First-principles data

Task: estimate the r2SCAN meta-GGA result for trigonal Ba3SrBi2O9 [No. 164].
Answer: electron density of states mass 0.26 m_e, effective density of conduction states at 300 K 3.4e+18 per cm³, distance to the next conduction band 4.16 eV, hole mass 2.6 m_e, hole density of states mass 6.3 m_e and effective density of valence states at 300 K 4e+20 per cm³

Task: estimate the r2SCAN+rVV10 result for orthorhombic ammonium carbamodithioate [No. 29].
Answer: electron density of states mass 2.1 m_e, effective density of conduction states at 300 K 7.4e+19 per cm³, distance to the next conduction band 0.11 eV, hole mass 2.9 m_e, hole density of states mass 4.8 m_e and effective density of valence states at 300 K 2.6e+20 per cm³

Q: What does r2SCAN meta-GGA give for La3Sc2Ga3O12 [Ia-3d]?
A: The electron density of states mass is 0.49 m_e, the effective density of conduction states at 300 K is 8.6e+18 per cm³, the distance to the next conduction band is 0.83 eV, the hole mass is 8.0 m_e, the hole density of states mass is 11 m_e and the effective density of valence states at 300 K is 9.2e+20 per cm³.

Q: What does r2SCAN+U give for monoclinic La2MnVO6 [No. 14]?
A: The electron density of states mass is 1.5 m_e, the effective density of conduction states at 300 K is 4.5e+19 per cm³, the distance to the next conduction band of its spin is 0.01 eV, the distance to the conduction bottom of the other spin is 0.81 eV, the hole mass is 1.0 m_e and the hole density of states mass is 1.0 m_e.

Task: estimate the r2SCAN+rVV10 result for triclinic C10H9NO4 [No. 2].
Answer: electron density of states mass 10 m_e, effective density of conduction states at 300 K 8e+20 per cm³, distance to the next conduction band 0.01 eV, hole mass 2.8 m_e, hole density of states mass 4.7 m_e and effective density of valence states at 300 K 2.5e+20 per cm³

Task: estimate the r2SCAN+rVV10 result for monoclinic PtGeSeS2 [No. 12].
Answer: electron density of states mass 0.43 m_e, effective density of conduction states at 300 K 7e+18 per cm³, distance to the next conduction band 0.90 eV, hole mass 0.89 m_e, hole density of states mass 0.93 m_e and effective density of valence states at 300 K 2.2e+19 per cm³

Q: What does r2SCAN meta-GGA give for tetragonal KBS2O8 [No. 130]?
A: The electron density of states mass is 0.60 m_e, the effective density of conduction states at 300 K is 1.2e+19 per cm³, the distance to the next conduction band is 1.04 eV, the hole mass is 9.4 m_e, the hole density of states mass is 8.0 m_e and the effective density of valence states at 300 K is 5.7e+20 per cm³.

Q: What does r2SCAN meta-GGA give for orthorhombic trilithium tantalate [No. 31]?
A: The electron density of states mass is 0.71 m_e, the effective density of conduction states at 300 K is 1.5e+19 per cm³, the distance to the next conduction band is 0.38 eV, the hole mass is 6.7 m_e, the hole density of states mass is 16 m_e and the effective density of valence states at 300 K is 1.7e+21 per cm³.

Q: What does r2SCAN+rVV10 give for orthorhombic Y2ZnTe4 [No. 62]?
A: The electron density of states mass is 0.56 m_e, the effective density of conduction states at 300 K is 1e+19 per cm³, the distance to the next conduction band is 0.17 eV, the hole mass is 0.49 m_e, the hole density of states mass is 0.78 m_e and the effective density of valence states at 300 K is 1.7e+19 per cm³.

Q: What does r2SCAN+rVV10 give for triclinic KCu2VCl8 [No. 2]?
A: The electron density of states mass is 7.4 m_e, the effective density of conduction states at 300 K is 5e+20 per cm³, the distance to the next conduction band of its spin is 0.03 eV, the hole mass is 13 m_e, the hole density of states mass is 13 m_e and the effective density of valence states at 300 K is 1.1e+21 per cm³.

Q: What does r2SCAN+rVV10 give for tetragonal CuInGa4Te8 [No. 111]?
A: The electron density of states mass is 0.46 m_e, the effective density of conduction states at 300 K is 7.8e+18 per cm³, the distance to the next conduction band is 0.00 eV, the hole mass is 0.58 m_e, the hole density of states mass is 2.2 m_e and the effective density of valence states at 300 K is 8.2e+19 per cm³.

Q: What does r2SCAN meta-GGA give for CoCN2 [P63/mmc]?
A: The electron density of states mass is 4.7 m_e, the effective density of conduction states at 300 K is 2.5e+20 per cm³, the distance to the next conduction band of its spin is 1.19 eV, the hole mass is 2.0 m_e, the hole density of states mass is 10 m_e and the effective density of valence states at 300 K is 8.2e+20 per cm³.

Q: What does r2SCAN+U+rVV10 give for Ra2VBr6 [P21/c]?
A: The electron density of states mass is 7.9 m_e, the effective density of conduction states at 300 K is 5.6e+20 per cm³, the distance to the next conduction band of its spin is 0.07 eV, the hole mass is 39 m_e, the hole density of states mass is 16 m_e and the effective density of valence states at 300 K is 1.6e+21 per cm³.

Q: What does r2SCAN+U give for Mg3V4(PO4)6 [P-1]?
A: The electron density of states mass is 24 m_e, the effective density of conduction states at 300 K is 3e+21 per cm³, the distance to the next conduction band of its spin is 0.01 eV, the hole density of states mass is 20 m_e, the effective density of valence states at 300 K is 2.2e+21 per cm³ and the distance to the next valence band of its spin is 0.02 eV.

Task: estimate the r2SCAN+rVV10 result for monoclinic KLiZrTe3 [No. 11].
Answer: electron density of states mass 2.0 m_e, effective density of conduction states at 300 K 7.2e+19 per cm³, distance to the next conduction band 0.20 eV, hole mass 0.55 m_e, hole density of states mass 2.7 m_e and effective density of valence states at 300 K 1.1e+20 per cm³

Q: What does r2SCAN+U+rVV10 give for trigonal Cs3RbMn2Cl8 [No. 164]?
A: The electron density of states mass is 0.52 m_e, the effective density of conduction states at 300 K is 9.3e+18 per cm³, the distance to the next conduction band of its spin is 0.48 eV, the hole mass is 11 m_e, the hole density of states mass is 13 m_e and the effective density of valence states at 300 K is 1.2e+21 per cm³.

Task: estimate the r2SCAN meta-GGA result for beta′-molybdic anhydride [No. 14].
Answer: electron density of states mass 1.3 m_e, effective density of conduction states at 300 K 3.9e+19 per cm³, distance to the next conduction band 0.00 eV, hole mass 2.7 m_e, hole density of states mass 7.3 m_e and effective density of valence states at 300 K 4.9e+20 per cm³

Q: What does r2SCAN+rVV10 give for monoclinic Tl3Ca2PaSe6 [No. 12]?
A: The electron density of states mass is 18 m_e, the effective density of conduction states at 300 K is 2e+21 per cm³, the distance to the next conduction band is 0.05 eV, the hole mass is 0.61 m_e, the hole density of states mass is 0.68 m_e and the effective density of valence states at 300 K is 1.4e+19 per cm³.

Q: What does r2SCAN meta-GGA give for cubic RaSrHfSnO6 [No. 216]?
A: The electron density of states mass is 0.35 m_e, the effective density of conduction states at 300 K is 5.2e+18 per cm³, the distance to the next conduction band is 0.99 eV, the hole mass is 2.1 m_e, the hole density of states mass is 7.0 m_e and the effective density of valence states at 300 K is 4.7e+20 per cm³.

Q: What does r2SCAN meta-GGA give for cubic LiYPtSn [No. 216]?
A: The electron density of states mass is 3.6 m_e, the effective density of conduction states at 300 K is 1.7e+20 per cm³, the distance to the next conduction band is 1.74 eV, the hole mass is 0.26 m_e, the hole density of states mass is 1.7 m_e and the effective density of valence states at 300 K is 5.4e+19 per cm³.

Task: estimate the r2SCAN meta-GGA result for triclinic Pb4Cu(SO4)2(OH)6 [No. 2].
Answer: electron density of states mass 12 m_e, effective density of conduction states at 300 K 1.1e+21 per cm³, distance to the next conduction band of its spin 1.71 eV, distance to the conduction bottom of the other spin 1.74 eV, hole mass 17 m_e and hole density of states mass 9.1 m_e

Task: estimate the r2SCAN+U result for Cs2ZnFe3F12 [C2/m].
Answer: electron density of states mass 31 m_e, effective density of conduction states at 300 K 4.3e+21 per cm³, distance to the next conduction band of its spin 0.01 eV, distance to the conduction bottom of the other spin 0.01 eV, hole mass 28 m_e and hole density of states mass 13 m_e

Q: What does r2SCAN+rVV10 give for C9H15NO2 [P1]?
A: The electron density of states mass is 6.4 m_e, the effective density of conduction states at 300 K is 4e+20 per cm³, the distance to the next conduction band is 0.12 eV, the hole mass is 11 m_e, the hole density of states mass is 10 m_e and the effective density of valence states at 300 K is 7.9e+20 per cm³.

Q: What does r2SCAN+rVV10 give for C2H3Cl3 [Pnma]?
A: The electron density of states mass is 2.5 m_e, the effective density of conduction states at 300 K is 1e+20 per cm³, the distance to the next conduction band is 0.01 eV, the hole mass is 3.5 m_e, the hole density of states mass is 6.0 m_e and the effective density of valence states at 300 K is 3.6e+20 per cm³.

Task: estimate the r2SCAN+rVV10 result for C14H10N2NiO4S4 [P-1].
Answer: electron density of states mass 2.2 m_e, effective density of conduction states at 300 K 8.1e+19 per cm³, distance to the next conduction band 0.71 eV, hole mass 19 m_e, hole density of states mass 14 m_e and effective density of valence states at 300 K 1.3e+21 per cm³

Task: estimate the r2SCAN+rVV10 result for triclinic C14H18F6N2O2 [No. 2].
Answer: electron density of states mass 11 m_e, effective density of conduction states at 300 K 9.6e+20 per cm³, distance to the next conduction band 0.35 eV, hole mass 9.1 m_e, hole density of states mass 7.6 m_e and effective density of valence states at 300 K 5.3e+20 per cm³

Task: estimate the r2SCAN meta-GGA result for CuAuS4 [P2/c].
Answer: electron density of states mass 0.64 m_e, effective density of conduction states at 300 K 1.3e+19 per cm³, distance to the next conduction band 0.07 eV, hole mass 0.55 m_e, hole density of states mass 0.84 m_e and effective density of valence states at 300 K 1.9e+19 per cm³

Q: What does r2SCAN+rVV10 give for tetragonal Cs4TlBr5 [No. 79]?
A: The electron density of states mass is 4.4 m_e, the effective density of conduction states at 300 K is 2.3e+20 per cm³, the distance to the next conduction band is 0.53 eV, the hole mass is 2.3 m_e, the hole density of states mass is 6.5 m_e and the effective density of valence states at 300 K is 4.2e+20 per cm³.

Task: estimate the r2SCAN+rVV10 result for orthorhombic Ba2AlCrTe5 [No. 36].
Answer: electron density of states mass 1.8 m_e, effective density of conduction states at 300 K 6e+19 per cm³, distance to the next conduction band of its spin 0.26 eV, hole mass 0.77 m_e, hole density of states mass 1.3 m_e and effective density of valence states at 300 K 3.9e+19 per cm³

Task: estimate the r2SCAN+rVV10 result for tetragonal Na3Ag2Br5 [No. 139].
Answer: electron density of states mass 0.30 m_e, effective density of conduction states at 300 K 4.1e+18 per cm³, distance to the next conduction band 1.12 eV, hole mass 0.67 m_e, hole density of states mass 3.0 m_e and effective density of valence states at 300 K 1.3e+20 per cm³

Q: What does r2SCAN+U give for monoclinic NiMnP2O7 [No. 5]?
A: The electron density of states mass is 19 m_e, the effective density of conduction states at 300 K is 2e+21 per cm³, the distance to the next conduction band of its spin is 0.04 eV, the hole mass is 16 m_e, the hole density of states mass is 15 m_e and the effective density of valence states at 300 K is 1.4e+21 per cm³.

Q: What does r2SCAN meta-GGA give for monoclinic Ce2SiS5 [No. 14]?
A: The electron density of states mass is 17 m_e, the effective density of conduction states at 300 K is 1.7e+21 per cm³, the distance to the next conduction band of its spin is 0.00 eV, the distance to the conduction bottom of the other spin is 0.02 eV, the hole density of states mass is 20 m_e and the effective density of valence states at 300 K is 2.2e+21 per cm³.